Simulation summary

formula	space group	system	functional	remark	formation energy [eV/atom]	lab value
IrPdSi2	P21/m	-	GGA-PBEsol	-	-0.7	-
cubic Mg$_{2}$NF	Fd-3m	-	GGA-PBEsol	-	-1.7	-
triclinic Y$_{6}$NiBr$_{10}$	P-1	-	r2SCAN+rVV10	-	-2.0	-
trigonal Hf$_{2}$Pd$_{3}$In	P-3m1	-	SevenNet-0 (machine-learned potential)	-	-0.7	-
tetragonal HfPt$_{2}$Si$_{2}$	I4/mmm	-	GGA-PBEsol	-	-0.8	-
monoclinic InGa$_{2}$Al$_{2}$P$_{3}$Sb$_{2}$	C2	-	PBEsol+D3(BJ)	doubtful: it includes the strain energy of another functional's geometry	-0.2	-
rhombohedral Ni$_{2}$AuSn$_{2}$Sb$_{2}$	R-3m	-	r²SCAN	-	-0.1	-
monoclinic barium bismuthate	C2/m	-	rSCAN	doubtful: it includes the strain energy of another functional's geometry	-2.0	-
cubic Sr$_{2}$MgZn	Fm-3m	-	HSE	doubtful: it includes the strain energy of another functional's geometry	-0.1	-
orthorhombic Sn$_{4}$OF$_{6}$	P2$_{1}$2$_{1}$2$_{1}$	-	BLYP	doubtful: it includes the strain energy of another functional's geometry	-2.1	-
AlLiSe2	I-42d, #122	-	PET-OMat-S (machine-learned potential)	-	-1.1	-
monoclinic TaMo$_{2}$Se$_{6}$	Cm	-	MACE-MPA-0 (machine-learned potential)	doubtful: it includes the strain energy of another functional's geometry	-0.7	-
cubic V$_{3}$Al$_{2}$C	P4$_{1}$32	-	optB88-vdW	doubtful: it includes the strain energy of another functional's geometry	-0.4	-
Fe2Ir3RhPt3	Cm	-	MACE-MPA-0 (machine-learned potential)	not the ground state	-0.1	-
cubic Sr$_{6}$HfO$_{8}$	Fm-3m	-	GGA-PBEsol	-	-3.0	-
cubic germanium nitride (Ge$_{3}$N$_{4}$)	I-43d	-	GGA-PBEsol	-	-0.1	Ge3N4 (phase not stated): formation enthalpy = -63 kJ/mol
YCu3P2	P-3m1	-	GGA-PBEsol	-	-0.6	-
AgF2	I4/mcm	-	r2SCAN-L	doubtful: it includes the strain energy of another functional's geometry	-1.3	AgF2 (Pbca): formation enthalpy = -370 kJ/mol, or -1.28 eV/atom (298 K)
tetragonal Hf$_{2}$TiGa$_{2}$	P4/mbm	-	GGA-PBEsol	-	-0.5	-
orthorhombic Pt$_{5}$Al	Cmmm	-	DFT-LDA	doubtful: it includes the strain energy of another functional's geometry	-0.5	-
ZnCdHg3STe4	Cm	-	MS-PBEl	doubtful: it includes the strain energy of another functional's geometry	-0.3	-
rhombohedral Cd$_{3}$InGaO$_{6}$	R3m	-	r²SCAN	-	-1.5	-
trigonal La$_{3}$BiSe$_{2}$	P-3m1	-	r2SCAN-L	doubtful: it includes the strain energy of another functional's geometry	-1.8	-
tetragonal SrCa$_{2}$Al	P4/mmm	-	SevenNet-0 (machine-learned potential)	-	-0.1	-
Cu2SnSSe2	Cmc21	-	GGA-PBEsol	-	-0.3	-
monoclinic Hf$_{3}$VSe$_{6}$Te$_{2}$	Pm	two-dimensional structure, 1 monolayer	r2SCAN+D3(BJ)	-	-1.1	-
triclinic Nb$_{4}$NiPdS$_{8}$	P-1	-	r²SCAN	-	-1.0	-
tetragonal Rh$_{3}$Pd	P4/mmm	-	r²SCAN	-	0.0	-
SrSnTeO6	P312	-	GGA-PBEsol	-	-1.9	-
monoclinic HgZn$_{2}$SSe$_{2}$	Cm	-	DFT-LDA	doubtful: it includes the strain energy of another functional's geometry	-0.5	-
tetragonal Nb$_{3}$Si$_{2}$	P4/mbm	-	GGA-PBEsol	-	-0.7	-
triclinic Sc$_{2}$GeTe$_{4}$	P-1	-	r2SCAN+SOC	doubtful: it includes the strain energy of another functional's geometry	-1.0	-